Calculations on a neutral Cl atom interacting with a neutral Ba atom in vacuum (zero of energy at infinitely separated atoms, lowest electronic state obtained) with scalar-relativistic ωB97M-V (remark: not checked against measurements) yield a pair potential V(r) at r = 0.25 Å of 9747.8 eV, a pair potential V(r) at r = 0.3 Å of 6412.1 eV, a pair potential V(r) at r = 0.35 Å of 4318.5 eV, a pair potential V(r) at r = 0.4 Å of 3030.8 eV, a pair potential V(r) at r = 0.45 Å of 2206.8 eV and a pair potential V(r) at r = 0.5 Å of 1654.5 eV.
With scalar-relativistic Hartree-Fock, we obtain for a neutral Si atom interacting with a neutral Au atom in vacuum (zero of energy at infinitely separated atoms, lowest electronic state obtained) (remark: not checked against measurements) a pair potential V(r) at r = 2 Å of -0.315 eV.
With scalar-relativistic Hartree-Fock, we obtain for an isolated pair of neutral Ta and Ir atoms (lowest electronic state found, relative to the separate atoms) (remark: not checked against measurements) a pair potential V(r) at r = 0.45 Å of 7423.1 eV, a pair potential V(r) at r = 0.5 Å of 5218.0 eV, a pair potential V(r) at r = 0.6 Å of 2630.1 eV, a pair potential V(r) at r = 0.7 Å of 1425.6 eV, a pair potential V(r) at r = 0.8 Å of 808.3 eV and a pair potential V(r) at r = 0.9 Å of 470.8 eV.
Calculations on an isolated pair of neutral W and Au atoms (lowest electronic state found, relative to the separate atoms) with scalar-relativistic Hartree-Fock (remark: not checked against measurements) yield a pair potential V(r) at r = 1 Å of 314.5 eV.
Calculations on an isolated pair of neutral Ne and Ag atoms (lowest electronic state found, relative to the separate atoms) with scalar-relativistic ωB97M-V (remark: not checked against measurements) yield a pair potential V(r) at r = 0.2 Å of 8724.1 eV, a pair potential V(r) at r = 0.25 Å of 5367.5 eV, a pair potential V(r) at r = 0.3 Å of 3508.9 eV, a pair potential V(r) at r = 0.35 Å of 2425.0 eV, a pair potential V(r) at r = 0.4 Å of 1745.9 eV and a pair potential V(r) at r = 0.45 Å of 1273.1 eV.
Calculations on a neutral Ne atom interacting with a neutral Cr atom in vacuum (zero of energy at infinitely separated atoms, lowest electronic state obtained) with scalar-relativistic Hartree-Fock (remark: not checked against measurements) yield a pair potential V(r) at r = 0.4 Å of 1018.4 eV, a pair potential V(r) at r = 0.45 Å of 716.6 eV, a pair potential V(r) at r = 0.5 Å of 513.1 eV, a pair potential V(r) at r = 0.6 Å of 280.7 eV, a pair potential V(r) at r = 0.7 Å of 168.3 eV and a pair potential V(r) at r = 0.8 Å of 109.6 eV.
With scalar-relativistic Hartree-Fock, we obtain for a neutral Ne atom interacting with a neutral Co atom in vacuum (zero of energy at infinitely separated atoms, lowest electronic state obtained) (remark: not checked against measurements) a pair potential V(r) at r = 1 Å of 47.46 eV, a pair potential V(r) at r = 1.1 Å of 30.46 eV, a pair potential V(r) at r = 1.2 Å of 19.47 eV, a pair potential V(r) at r = 1.3 Å of 12.34 eV, a pair potential V(r) at r = 1.4 Å of 8.006 eV and a pair potential V(r) at r = 1.5 Å of 5.357 eV.
With scalar-relativistic Hartree-Fock, we obtain for an isolated pair of neutral Ti and Hf atoms (lowest electronic state found, relative to the separate atoms) (remark: not checked against measurements; lacks spin-orbit coupling, which matters here) a pair potential V(r) at r = 1.6 Å of 11.12 eV, a pair potential V(r) at r = 1.8 Å of 5.733 eV and a pair potential V(r) at r = 2 Å of 3.262 eV.
With scalar-relativistic LDA, we obtain for an isolated pair of neutral Cr and Rb atoms (lowest electronic state found, relative to the separate atoms) (remark: not checked against measurements) a pair potential V(r) at r = 1.2 Å of 50.36 eV, a pair potential V(r) at r = 1.3 Å of 33.08 eV, a pair potential V(r) at r = 1.4 Å of 21.82 eV, a pair potential V(r) at r = 1.5 Å of 14.44 eV, a pair potential V(r) at r = 1.6 Å of 9.639 eV and a pair potential V(r) at r = 1.8 Å of 4.120 eV.
With scalar-relativistic LDA, we obtain for a neutral C atom interacting with a neutral Sr atom in vacuum (zero of energy at infinitely separated atoms, lowest electronic state obtained) (remark: not checked against measurements) a pair potential V(r) at r = 0.9 Å of 65.83 eV, a pair potential V(r) at r = 1 Å of 38.87 eV, a pair potential V(r) at r = 1.1 Å of 22.80 eV, a pair potential V(r) at r = 1.2 Å of 13.28 eV, a pair potential V(r) at r = 1.3 Å of 7.552 eV and a pair potential V(r) at r = 1.4 Å of 3.996 eV.
With scalar-relativistic MP2, we obtain for a neutral Al atom interacting with a neutral Te atom in vacuum (zero of energy at infinitely separated atoms, lowest electronic state obtained) (remark: not checked against measurements; less sure, as one determinant describes the pair poorly) a pair potential V(r) at r = 0.5 Å of 1278.7 eV.
Calculations on a neutral Y atom interacting with a neutral Ir atom in vacuum (zero of energy at infinitely separated atoms, lowest electronic state obtained) with scalar-relativistic ωB97M-V (remark: not checked against measurements) yield a pair potential V(r) at r = 0.8 Å of 632.7 eV, a pair potential V(r) at r = 0.9 Å of 379.3 eV and a pair potential V(r) at r = 1 Å of 228.7 eV.
With scalar-relativistic CCSD(T), we obtain for an isolated pair of neutral C and Pt atoms (lowest electronic state found, relative to the separate atoms) (remark: not checked against measurements) a pair potential V(r) at r = 0.2 Å of 7372.6 eV, a pair potential V(r) at r = 0.25 Å of 4535.5 eV, a pair potential V(r) at r = 0.3 Å of 2967.9 eV, a pair potential V(r) at r = 0.35 Å of 1999.8 eV, a pair potential V(r) at r = 0.4 Å of 1385.5 eV and a pair potential V(r) at r = 0.45 Å of 988.3 eV.
Calculations on a neutral Ca atom interacting with a neutral Bi atom in vacuum (zero of energy at infinitely separated atoms, lowest electronic state obtained) with scalar-relativistic Hartree-Fock (remark: not checked against measurements) yield a pair potential V(r) at r = 0.7 Å of 776.2 eV, a pair potential V(r) at r = 0.8 Å of 479.5 eV, a pair potential V(r) at r = 0.9 Å of 311.3 eV and a pair potential V(r) at r = 1 Å of 209.3 eV.
With scalar-relativistic PBE0, we obtain for a neutral Zr atom interacting with a neutral Pd atom in vacuum (zero of energy at infinitely separated atoms, lowest electronic state obtained) (remark: not checked against measurements) a pair potential V(r) at r = 2.2 Å of -2.715 eV.
Calculations on a neutral Ta atom interacting with a neutral Au atom in vacuum (zero of energy at infinitely separated atoms, lowest electronic state obtained) with scalar-relativistic r2SCAN (remark: not checked against measurements; lacks spin-orbit coupling, which matters here) yield a pair potential V(r) at r = 1.1 Å of 187.6 eV, a pair potential V(r) at r = 1.2 Å of 117.2 eV, a pair potential V(r) at r = 1.3 Å of 73.37 eV, a pair potential V(r) at r = 1.4 Å of 45.83 eV, a pair potential V(r) at r = 1.5 Å of 28.35 eV and a pair potential V(r) at r = 1.6 Å of 17.12 eV.
Calculations on a neutral Fe atom interacting with a neutral In atom in vacuum (zero of energy at infinitely separated atoms, lowest electronic state obtained) with scalar-relativistic PBE0 (remark: not checked against measurements) yield a pair potential V(r) at r = 1.3 Å of 42.99 eV, a pair potential V(r) at r = 1.4 Å of 27.93 eV, a pair potential V(r) at r = 1.5 Å of 18.07 eV, a pair potential V(r) at r = 1.6 Å of 11.61 eV, a pair potential V(r) at r = 1.8 Å of 4.469 eV and a pair potential V(r) at r = 2 Å of 1.024 eV.
Calculations on a neutral Na atom interacting with a neutral Ba atom in vacuum (zero of energy at infinitely separated atoms, lowest electronic state obtained) with scalar-relativistic MP2 (remark: not checked against measurements) yield a pair potential V(r) at r = 0.2 Å of 10688.1 eV, a pair potential V(r) at r = 0.25 Å of 6591.1 eV, a pair potential V(r) at r = 0.3 Å of 4385.8 eV, a pair potential V(r) at r = 0.35 Å of 3044.5 eV, a pair potential V(r) at r = 0.4 Å of 2151.5 eV and a pair potential V(r) at r = 0.45 Å of 1557.6 eV.
With scalar-relativistic CCSD(T), we obtain for a neutral Si atom interacting with a neutral Ru atom in vacuum (zero of energy at infinitely separated atoms, lowest electronic state obtained) (remark: not checked against measurements) a pair potential V(r) at r = 0.2 Å of 11122.6 eV, a pair potential V(r) at r = 0.25 Å of 6811.9 eV, a pair potential V(r) at r = 0.3 Å of 4467.5 eV, a pair potential V(r) at r = 0.35 Å of 3106.9 eV, a pair potential V(r) at r = 0.4 Å of 2223.3 eV and a pair potential V(r) at r = 0.45 Å of 1590.0 eV.
Calculations on a neutral F atom interacting with a neutral I atom in vacuum (zero of energy at infinitely separated atoms, lowest electronic state obtained) with scalar-relativistic ωB97M-V (remark: not checked against measurements) yield a pair potential V(r) at r = 0.2 Å of 8662.7 eV, a pair potential V(r) at r = 0.25 Å of 5335.4 eV, a pair potential V(r) at r = 0.3 Å of 3525.0 eV, a pair potential V(r) at r = 0.35 Å of 2457.0 eV, a pair potential V(r) at r = 0.4 Å of 1760.3 eV and a pair potential V(r) at r = 0.45 Å of 1274.8 eV.
With scalar-relativistic r2SCAN, we obtain for a neutral Nb atom interacting with a neutral Ag atom in vacuum (zero of energy at infinitely separated atoms, lowest electronic state obtained) (remark: not checked against measurements) a pair potential V(r) at r = 0.7 Å of 945.7 eV, a pair potential V(r) at r = 0.8 Å of 555.8 eV, a pair potential V(r) at r = 0.9 Å of 331.0 eV, a pair potential V(r) at r = 1 Å of 202.9 eV, a pair potential V(r) at r = 1.1 Å of 127.7 eV and a pair potential V(r) at r = 1.2 Å of 81.86 eV.
Calculations on an isolated pair of neutral Xe and Au atoms (lowest electronic state found, relative to the separate atoms) with scalar-relativistic ωB97M-V (remark: not checked against measurements) yield a pair potential V(r) at r = 2.6 Å of 0.252 eV and a pair potential V(r) at r = 2.8 Å of 0.050 eV.
With scalar-relativistic LDA, we obtain for a neutral Ni atom interacting with a neutral Pt atom in vacuum (zero of energy at infinitely separated atoms, lowest electronic state obtained) (remark: not checked against measurements; lacks spin-orbit coupling, which matters here) a pair potential V(r) at r = 1 Å of 150.3 eV, a pair potential V(r) at r = 1.1 Å of 90.73 eV, a pair potential V(r) at r = 1.2 Å of 54.45 eV, a pair potential V(r) at r = 1.3 Å of 32.02 eV, a pair potential V(r) at r = 1.4 Å of 17.90 eV and a pair potential V(r) at r = 1.5 Å of 8.913 eV.
With scalar-relativistic PBE0, we obtain for a pair of neutral Re atoms in vacuum (zero of energy at infinitely separated atoms, lowest electronic state obtained) (remark: not checked against measurements) a pair potential V(r) at r = 1 Å of 276.3 eV.
Calculations on a neutral Ga atom interacting with a neutral Mo atom in vacuum (zero of energy at infinitely separated atoms, lowest electronic state obtained) with scalar-relativistic PBE0 (remark: not checked against measurements) yield a pair potential V(r) at r = 0.7 Å of 599.9 eV, a pair potential V(r) at r = 0.8 Å of 356.6 eV, a pair potential V(r) at r = 0.9 Å of 222.9 eV, a pair potential V(r) at r = 1 Å of 142.7 eV, a pair potential V(r) at r = 1.1 Å of 92.29 eV and a pair potential V(r) at r = 1.2 Å of 60.12 eV.
Calculations on a neutral V atom interacting with a neutral Ag atom in vacuum (zero of energy at infinitely separated atoms, lowest electronic state obtained) with scalar-relativistic r2SCAN (remark: not checked against measurements; r2SCAN's free V atom has a configuration that isn't the lowest in CCSD(T)) yield a pair potential V(r) at r = 1.5 Å of 13.70 eV, a pair potential V(r) at r = 1.6 Å of 8.584 eV, a pair potential V(r) at r = 1.8 Å of 2.904 eV, a pair potential V(r) at r = 2 Å of 0.230 eV, a pair potential V(r) at r = 2.2 Å of -0.998 eV and a pair potential V(r) at r = 2.4 Å of -1.473 eV.
With scalar-relativistic r2SCAN, we obtain for a neutral Ar atom interacting with a neutral Mo atom in vacuum (zero of energy at infinitely separated atoms, lowest electronic state obtained) (remark: not checked against measurements) a pair potential V(r) at r = 2 Å of 3.223 eV, a pair potential V(r) at r = 2.2 Å of 1.606 eV, a pair potential V(r) at r = 2.4 Å of 0.823 eV, a pair potential V(r) at r = 2.6 Å of 0.433 eV, a pair potential V(r) at r = 2.8 Å of 0.230 eV and a pair potential V(r) at r = 3 Å of 0.119 eV.
With scalar-relativistic LDA, we obtain for an isolated pair of neutral Cl and Nb atoms (lowest electronic state found, relative to the separate atoms) (remark: not checked against measurements) a pair potential V(r) at r = 0.25 Å of 7596.3 eV, a pair potential V(r) at r = 0.3 Å of 4984.4 eV, a pair potential V(r) at r = 0.35 Å of 3469.9 eV, a pair potential V(r) at r = 0.4 Å of 2462.8 eV, a pair potential V(r) at r = 0.45 Å of 1749.8 eV and a pair potential V(r) at r = 0.5 Å of 1276.5 eV.
With scalar-relativistic r2SCAN, we obtain for a neutral B atom interacting with a neutral Ta atom in vacuum (zero of energy at infinitely separated atoms, lowest electronic state obtained) (remark: not checked against measurements) a pair potential V(r) at r = 0.15 Å of 10709.2 eV, a pair potential V(r) at r = 0.2 Å of 5894.2 eV, a pair potential V(r) at r = 0.25 Å of 3575.9 eV, a pair potential V(r) at r = 0.3 Å of 2328.6 eV, a pair potential V(r) at r = 0.35 Å of 1579.3 eV and a pair potential V(r) at r = 0.4 Å of 1097.7 eV.
Calculations on a neutral Xe atom interacting with a neutral Ir atom in vacuum (zero of energy at infinitely separated atoms, lowest electronic state obtained) with scalar-relativistic MP2 (remark: not checked against measurements) yield a pair potential V(r) at r = 0.45 Å of 6134.5 eV, a pair potential V(r) at r = 0.5 Å of 4428.3 eV, a pair potential V(r) at r = 0.6 Å of 2475.8 eV, a pair potential V(r) at r = 0.7 Å of 1432.5 eV, a pair potential V(r) at r = 0.8 Å of 856.3 eV and a pair potential V(r) at r = 0.9 Å of 533.0 eV.
With scalar-relativistic LDA, we obtain for an isolated pair of neutral F and Xe atoms (lowest electronic state found, relative to the separate atoms) (remark: not checked against measurements) a pair potential V(r) at r = 0.2 Å of 8753.4 eV, a pair potential V(r) at r = 0.25 Å of 5388.6 eV, a pair potential V(r) at r = 0.3 Å of 3563.8 eV, a pair potential V(r) at r = 0.35 Å of 2484.4 eV, a pair potential V(r) at r = 0.4 Å of 1776.3 eV and a pair potential V(r) at r = 0.45 Å of 1284.0 eV.
With scalar-relativistic CCSD(T), we obtain for a neutral Mg atom interacting with a neutral Y atom in vacuum (zero of energy at infinitely separated atoms, lowest electronic state obtained) (remark: not checked against measurements) a pair potential V(r) at r = 3 Å of -0.013 eV.